1. the reaction Hf(CH3NCH2)(N(CH3)2)2(Cp)* → Hf(N(CH3)2)2(Cp)* + CH3NCH2* on Si-terminated HfSi(210) (axes b < c < a): optB88-vdW//rev-vdW-DF2 (remark: this method puts whole depositions too far uphill) ΔE of reaction with adsorbates at infinite separation -0.80 eV
2. O-site Cl in amorphous Ga-Zn mixed oxide ([Ga]:[Zn] = 2:1), at an O site originally bonded to Ga at 1.94 Å, Zn at 1.97 Å, Zn at 1.98 Å, Ga at 2.13 Å: hybrid DFT (HSE06) (remark: a learned potential made the glass; not checked against measurements; one site in one model) Fermi level, counted upwards from the conduction band minimum, at which the ion takes two electrons and parts into a neutral O vacancy and a distant ion (charge +1) -0.10 eV